Calculated properties

ωB97M-V//ωB97X-D3(BJ) run on ionizing collision of an electron with a free LiCl molecule yielding Li + Cl⁺ + 2e (remark: not checked against measurements) finished: 0 K thermochemical limit for the reaction = 17.82 eV
ωB97M-V//ωB97X-D3(BJ) run on the gas-phase dissociative ionization e⁻ + AlCl(AsH3) → Al(AsH3)⁺ + Cl + 2 e⁻ (remark: not checked against measurements) finished: 0 K thermochemical limit for the reaction = 10.40 eV
B2GP-PLYP-D3(BJ)//ωB97X-D3(BJ) run on gas-phase dissociative electron attachment e⁻ + SnMeCl2 → SnMeCl⁻ + Cl (remark: not checked against measurements) finished: 0 K thermochemical limit for the reaction = 1.29 eV
ωB97M-V//ωB97X-D3(BJ) run on gas-phase dissociative ionization e⁻ + CH2(SiMe3)2 → CH2SiMe3⁺ (rearranged) + SiMe3 + 2 e⁻, parent molecule: bis(trimethylsilyl)methane (remark: not checked against measurements) finished: 0 K thermochemical limit for the reaction = 10.38 eV
CCSD(T)//ωB97X-D3(BJ) run on gas-phase dissociative electron attachment e⁻ + SiMeCl2 → SiMeCl⁻ + Cl (remark: not checked against measurements) finished: 0 K thermochemical limit for the reaction = 2.46 eV
PBE0-D3(BJ)//ωB97X-D3(BJ) run on gas-phase dissociative ionization e⁻ + SiF(NMe2) → Si(NMe2)⁺ + F + 2 e⁻ (remark: not checked against measurements) finished: 0 K thermochemical limit for the reaction = 12.65 eV
ωB97M-V//ωB97X-D3(BJ) run on the gas-phase ion-pair formation e⁻ + AlMeEt → AlMe⁺ + C2H5⁻ + e⁻ (remark: not checked against measurements) finished: 0 K thermochemical limit for the reaction = 9.50 eV
r2SCAN-D4//ωB97X-D3(BJ) run on gas-phase dissociative electron attachment e⁻ + SiMe3(NEtMe) → SiMe2(NEtMe)⁻ + CH3 (remark: not checked against measurements) finished: 0 K thermochemical limit for the reaction = 2.84 eV
CCSD(T)//ωB97X-D3(BJ) run on electron-induced dipolar dissociation of gaseous GaFBr into F⁻ and GaBr⁺ (remark: not checked against measurements) finished: 0 K thermochemical limit for the reaction = 9.42 eV
PBE0-D3(BJ)//ωB97X-D3(BJ) run on the gas-phase dissociative ionization e⁻ + GeMe2Br2 → GeMe2Br⁺ + Br + 2 e⁻ (remark: not checked against measurements) finished: 0 K thermochemical limit for the reaction = 10.47 eV
ωB97M-V//ωB97X-D3(BJ) run on gas-phase dissociative ionization e⁻ + SnCl2(py) → SnCl2⁺ + pyridine + 2 e⁻, py: pyridine (remark: not checked against measurements) finished: 0 K thermochemical limit for the reaction = 10.95 eV
ωB97M-V//ωB97X-D3(BJ) run on dissociation of an isolated FeO(OH)2 molecule into Fe(OH)2 and O⁻ upon capture of a free electron (remark: not checked against measurements; unsure, as CCSD(T) disagrees; the double hybrid and the other functionals disagree) finished: 0 K thermochemical limit for the reaction = 1.01 eV
CCSD(T)//ωB97X-D3(BJ) run on the gas-phase dissociative electron attachment e⁻ + Sn(NEtMe) → Sn + NEtMe⁻ (remark: not checked against measurements; an atom's spin-orbit lowering may be too small) finished: 0 K thermochemical limit for the reaction = 1.93 eV
PBE0-D3(BJ)//ωB97X-D3(BJ) run on gas-phase EI fragmentation pathway IrO(OH) + e⁻ → [IrO]⁺ + OH + 2e⁻ (remark: not checked against measurements) finished: 0 K thermochemical limit for the reaction = 13.59 eV
r2SCAN-D4//ωB97X-D3(BJ) run on the gas-phase dissociative ionization e⁻ + HCS → CS⁺ + H + 2 e⁻ (remark: not checked against measurements) finished: 0 K thermochemical limit for the reaction = 13.58 eV
B2GP-PLYP-D3(BJ)//ωB97X-D3(BJ) run on gas-phase dissociative ionization e⁻ + BMe(OMe)2 → BMe(OMe)⁺ + OCH3 + 2 e⁻ (remark: not checked against measurements) finished: 0 K thermochemical limit for the reaction = 11.34 eV